## Zr2Co [I4/mcm], Ti substituting for Zr, 1 in 16
DFT-r2SCAN results
electronic density of states near the Fermi level (within about 0.4 eV): 1.043 states/eV per atom

## Sb1 Sc2 Te1 [R-3m, no. 166]
DFT-HSE06 results
computed band-gap energy: 0.00 eV